DFT results

Task: estimate the DFT-HSE06 result for rhombohedral HgGa4P4Se (R3m).
Answer: lowest q = 0 optical phonon frequency ν_opt (minus sign if imaginary) 27.84 cm-1

Task: estimate the rVV10 result for Zr2TiTe6 (R-3).
Answer: volume per atom 30.3 Å³ per atom

Task: estimate the DFT (LDA) result for trigonal Nb4CN3 (P-3m1) (remark: doubtful: it includes the strain energy of another functional's geometry).
Answer: ΔE_f -1.33 eV per atom

Task: estimate the DFT-r2SCAN result for hexagonal Sc3RuGa2Al3 (P-62m).
Answer: N(E) within ~0.2 eV of E_F 0.477 states/eV per atom

Task: estimate the DFT-r2SCAN result for tetragonal Nb3Pd2 (I4/mmm) (+3% equibiaxial strain in (001), other strain components zero) (remark: without LO-TO splitting).
Answer: highest Γ-point phonon frequency 216 cm-1

Q: What does DFT-PBEsol give for tetragonal Sc2CS (I-42d)?
A: The lowest q = 0 optical phonon frequency ν_opt (minus sign if imaginary) is 89.36 cm-1.

Q: What does DFT-PBEsol give for LiScTe2 (R-3m)?
A: The theoretical E_g is 0.33 eV.

Q: What does PET-OMat-S (machine-learned potential) give for rhombohedral ordered SnS0.2Se0.4Te0.4 (R3m)?
A: The elastic stiffness constant C11 is 63.16 GPa, the elastic stiffness constant C12 is 23.94 GPa, the elastic stiffness constant C13 is 22.03 GPa, the elastic stiffness constant C33 is 33.35 GPa and the elastic stiffness constant C44 is -43.03 GPa.

Task: estimate the DFT-r2SCAN result for monoclinic InGaAl4P2As4 (Cm) (+2% equibiaxial strain in (100)) (remark: without LO-TO splitting).
Answer: highest Γ-point phonon frequency 412 cm-1

Q: What does DFT-PBEsol give for trigonal ordered Sn0.5Ge0.25Si0.25 (P3m1) (+1.5% equibiaxial strain in (11-20), other strain components zero)?
A: The N(E) within ~0.2 eV of E_F is 0.270 states/eV per atom, the average Fermi velocity is 4.537 10⁵ m/s, the E_strain is 4.733 meV/atom and the average in-plane stress (tensile positive) is 1.788 GPa.

Q: What does rev-vdW-DF2 give for γ-SrRh2As2 (+3.6% [001] uniaxial strain) (remark: without LO-TO splitting)?
A: The highest Γ-point phonon frequency is 244 cm-1.

Task: estimate the DFT-PBEsol result for orthorhombic ordered CsNa0.5Li0.5Te0.75Se0.25 (Fmm2).
Answer: longitudinal sound velocity v_l (polycrystalline) 2.628 km/s, transverse elastic wave velocity in the polycrystal 1.434 km/s and θ_D from elastic constants 145.3 K

Q: What does r2SCAN+rVV10 give for tetragonal CoNi5 (P4/mmm) (+1.6% strain along [110], no Poisson relaxation)?
A: The net magnetization is 0.94 μB/atom.

Q: What does rVV10 give for ReMoS3Te (P3m1) (remark: without LO-TO splitting)?
A: The highest Γ-point phonon frequency is 429 cm-1.

Task: estimate the DFT-HSE06 result for orthorhombic Zr3MoSi2 (Cmmm).
Answer: volume per atom 17.8 Å³ per atom

Task: estimate the DFT-r2SCAN result for tetragonal Fe2RuAl3 (P4/mmm) (remark: doubtful: it relaxed to a cell whose proportions differ from the given one's by over 8%).
Answer: volume per atom 12.8 Å³ per atom

Task: estimate the rVV10 result for monoclinic HgCN2 (P2_1/c) (+2.4% strain along [001], no Poisson relaxation).
Answer: E_strain 0.963 meV/atom and tension-positive uniaxial stress 0.791 GPa

Q: What does DFT-PBEsol give for HfNi2Si2 (I4/mmm) (-1% uniaxial strain along [001])?
A: The ρ_ab (phonon-limited, 300 K) is 15.21 micro-ohm cm, the c-axis electron-phonon resistivity at room temperature is 8.566 micro-ohm cm, the λ is 0.299 and the electronic mean free path ℓ at room temperature is 8.653 nm.

Q: What does DFT-r2SCAN give for orthorhombic FeCo2In2Ga2 (Fmmm) (remark: doubtful)?
A: The theoretical density is 8.322 g/cm3, the average nearest-neighbor distance ⟨d_NN⟩ is 2.570 Å, the a-axis length is 6.092 Å, the unit cell dimension b is 8.279 Å, the c-axis lattice parameter is 8.590 Å and the average distance from In to its 6 nearest neighbors is 2.612 Å.

Task: estimate the DFT-HSE06 result for KTlS (P3m1).
Answer: ΔE_f -0.75 eV per atom

Q: What does DFT-PBEsol give for BaSrAuSb (F-43m)?
A: The theoretical E_g is 0.52 eV.

Q: What does WC give for tetragonal Mg2ScZrAu2Cu2 (P-4m2) (keeping the Mg2ScZrAu2Ag2 lattice)?
A: The N(E) within ~0.2 eV of E_F is 0.636 states/eV per atom.

Q: What does DFT-PBEsol give for tetragonal TiPt6Pd (P4/mmm)?
A: The N(E) within ~0.2 eV of E_F is 0.912 states/eV per atom, the G_H is 102.7 GPa, the VRH-averaged elastic modulus E is 273.0 GPa, the elastic stiffness constant C11 is 418.3 GPa, the elastic stiffness constant C12 is 163.8 GPa and the elastic stiffness constant C13 is 218.4 GPa.

Task: estimate the DFT-r2SCAN result for cubic Mg6TiO8 (Fm-3m) (-0.75% [001] uniaxial strain).
Answer: lowest q = 0 optical phonon frequency ν_opt (minus sign if imaginary) 195.1 cm-1

Q: What does PET-OMat-S (machine-learned potential) give for orthorhombic ordered Ta0.5Nb0.5As0.25P0.75 (Pmm2)?
A: The incompressibility is 188 GPa.

Task: estimate the GW (G0W0 from r2SCAN) result for ScInAl2N4 (C2/m) (+1.6% biaxial strain in the (100) plane).
Answer: theoretical minimum vertical band gap 3.539 eV

Task: estimate the DD-RSH-CAM result for BaCaSe2 (P63/mmc).
Answer: theoretical E_g 3.13 eV

Task: estimate the PET-OMat-S (machine-learned potential) result for orthorhombic RuTaCN (Amm2) (remark: without LO-TO splitting).
Answer: highest Γ-point phonon frequency 667 cm-1

Q: What does PET-OMAD-S (machine-learned potential) give for TiMo2Al9 (Fmmm)?
A: The volume per atom is 15.0 Å³ per atom.

Task: estimate the optB88-vdW result for tetragonal Co8RhPt (P4/m) (remark: doubtful: it includes the strain energy of another functional's geometry).
Answer: energy of mixing ΔE_mix (reference states: Co4Pt and Co4Rh, both in space group I4/m) 1.061 meV/atom

Task: estimate the r2SCAN+D4 result for tetragonal Li2TlAsO4 (I-42m).
Answer: lowest q = 0 optical phonon frequency ν_opt (minus sign if imaginary) 65.62 cm-1, orientationally averaged electronic relative permittivity ε_r,∞ 3.777, orientationally averaged refractive index in the long-wavelength limit 1.943 and signed birefringence (n_ε − n_ω) -0.017

Q: What does r2SCANh give for tetragonal Al2BP3 (I-4m2) (shear strain of +6.75% between the [001] and [110] directions)?
A: The theoretical minimum vertical band gap is 1.774 eV.